Within r2SCAN+U, Na2Cu2(P2O7)F2 in C2/c is found to have a principal EFG component V<sub>zz</sub> at the Na site of -0.60 ×10²¹ V/m², a quadrupole asymmetry parameter for sodium of 0.83, a magnitude of e²qQ/h at the Na site of 1.52 MHz, a highest ν<sub>NQR</sub>(Na) of 0.844 MHz, a principal EFG component V<sub>zz</sub> at the Cu site of -20.2 ×10²¹ V/m² and a quadrupole asymmetry parameter for copper of 0.30.

Within r²SCAN, ZrMn5Ga7 in Imm2 is found to have a formation energy of -0.24 eV atom⁻¹.

KErP<sub>4</sub>O<sub>12</sub> in P2<sub>1</sub> was studied in r²SCAN, where its electron DOS effective mass equals 0.53 mₑ, its effective conduction band density of states (300 K) equals 9.6e+18 cm^-3, its energy offset of the second conduction band from the first equals 0.87 eV, its hole effective mass m<sub>h</sub>* equals 5.3 mₑ, its valence-band density-of-states effective mass equals 7.3 mₑ and its N<sub>v</sub> at 300 K equals 5e+20 cm^-3.

NaNi<sub>2</sub>RuO<sub>6</sub> in R3 was studied in r2SCAN+U, where its magnetic polarization J equals 0.11 T.

La<sub>4</sub>Pd<sub>3</sub>Sb<sub>8</sub> in P-4m2 was studied in r2SCAN+rVV10, where its maximum ρλ over the transport axes equals 181 ×10⁻¹⁶ Ω m².

LiMg14MnO16 in Pmmm was studied in r2SCAN+U, where its Mn–O nearest-neighbor distance equals 1.91 angstrom, its Mg–O nearest-neighbor distance equals 2.03 angstrom and its Li–O nearest-neighbor distance equals 2.10 angstrom.

Within r2SCAN+rVV10 shifted to the HSE06 gap, K<sub>3</sub>CeY<sub>2</sub>Se<sub>6</sub> in C2/m is found to have a refractive index n (λ → ∞) of 2.07, an electronic part of the relative permittivity (ε<sub>el</sub>) of 4.28, an index of refraction at 589 nm of 2.13, a static electronic birefringence of 0.092, a Δn(589 nm) of 0.107 and a ν<sub>d</sub> of 24.

Within r2SCAN+rVV10, SnGeSe<sub>2</sub> in P2<sub>1</sub>/m is found to have an interband ε<sub>2</sub> at 3 eV of 23 and an interband ε<sub>2</sub> at 5 eV of 4.4.

Y<sub>2</sub>NiFeO<sub>6</sub> in P2<sub>1</sub>/c was studied in r2SCAN+U, where its formation energy equals -2.68 eV atom⁻¹.

Within r²SCAN, Li<sub>2</sub>Y<sub>2</sub>NpS<sub>6</sub> in C2/m is found to have a computed E<sub>gap</sub> of 1.51 eV.

Within r²SCAN, SrAuGa3 in Cmcm is found to have an elastic constant C<sub>11</sub> of 94.4 GPa, an elastic constant C<sub>12</sub> of 63.9 GPa, an elastic constant C<sub>13</sub> of 50.7 GPa, an elastic constant C<sub>22</sub> of 104 GPa, an elastic constant C<sub>23</sub> of 47.3 GPa and an elastic constant C<sub>33</sub> of 96.8 GPa.

Within r²SCAN, MgV<sub>3</sub>Ru<sub>4</sub> in P4/mmm is found to have an interband ε<sub>2</sub> at 3 eV of 30 and an interband ε<sub>2</sub> at 5 eV of 11.

C<sub>18</sub>H<sub>14</sub>Cl<sub>2</sub>CoN<sub>4</sub> in Pc was studied in r2SCAN+rVV10, where its mean net atomic charge of Co from Bader analysis equals 1.21 e, its mean net atomic charge of C from Bader analysis equals 0.12 e, its mean net atomic charge of N from Bader analysis equals -0.87 e, its mean net atomic charge of H from Bader analysis equals 0.10 e and its mean net atomic charge of Cl from Bader analysis equals -0.69 e.

Within r²SCAN, Y<sub>5</sub>Ir<sub>2</sub> in C2/c is found to have a modulus of rigidity (G) of 23.7 GPa, a modulus of elasticity of 63.9 GPa, a Poisson's coefficient ν of 0.35, a crystal density of 7.45 g/cc, a bulk modulus of 70.6 GPa and a universal anisotropy factor A<sub>U</sub> of 0.91.

CaCuF<sub>4</sub> in I4<sub>1</sub>/a was studied in r²SCAN, where its m<sub>h</sub>* (ab plane) equals 41 mₑ.

Within r²SCAN, BaSrCa<sub>6</sub> in P-6m2 is found to have a number of electrons in occupied 5p states per Ba atom of 6.0 and an occupied Ba 5p band centre relative to E<sub>F</sub> of -14.40 eV.

Within r²SCAN, Sr<sub>2</sub>CaIr in Pnma is found to have a magnitude of e²qQ/h at the Ca site of 3.81 MHz and a highest ν<sub>NQR</sub>(Ca) of 0.802 MHz.

Within r²SCAN, Ca2Cu4AlGe3 in P-4m2 is found to have a Re(ε) at 633 nm of -4.3 and an imaginary part of the dielectric function at 633 nm of 11.

RbGaHfBr<sub>6</sub> in P-31c was studied in r2SCAN+rVV10, where its mean net atomic charge of Rb from Bader analysis equals 0.86 e, its mean net atomic charge of Ga from Bader analysis equals 0.71 e, its mean net atomic charge of Hf from Bader analysis equals 2.32 e and its mean net atomic charge of Br from Bader analysis equals -0.65 e.

Na2Nb3F9 in C2/m was studied in r²SCAN, where its energy above hull (E<sub>hull</sub>) equals 14 meV per atom, its cohesive energy (E<sub>coh</sub>) equals 5.06 eV atom⁻¹ and its crystal density equals 3.96 g/cc.

Within r2SCAN+rVV10, C<sub>8</sub>H<sub>2</sub>N<sub>10</sub>O<sub>9</sub> in Fdd2 is found to have an electron DOS effective mass of 7.0 mₑ, an effective conduction band density of states (300 K) of 4.6e+20 cm^-3, an energy offset of the second conduction band from the first of 0.00 eV, a hole effective mass m<sub>h</sub>* of 11 mₑ, a valence-band density-of-states effective mass of 15 mₑ and a N<sub>v</sub> at 300 K of 1.5e+21 cm^-3.

NbFe<sub>4</sub>Pt in F-43m was studied in r²SCAN, where its bulk modulus K equals 201 GPa.

BaLaNi2Ge4 in Amm2 was studied in r²SCAN, where its volume-specific absorption cross-section σ<sub>abs</sub>/V of a small sphere in H₂O (400–700 nm) equals 16 μm²/μm³ and its volume-specific absorption cross-section σ<sub>abs</sub>/V of a small sphere in H₂O (700–1350 nm) equals 8.6 μm²/μm³.

Within r²SCAN, BaPd<sub>3</sub>Sb<sub>2</sub> in C2/m is found to have a volume-specific absorption cross-section σ<sub>abs</sub>/V of a small sphere in H₂O (400–700 nm) of 24 μm²/μm³ and a volume-specific absorption cross-section σ<sub>abs</sub>/V of a small sphere in H₂O (700–1350 nm) of 8.2 μm²/μm³.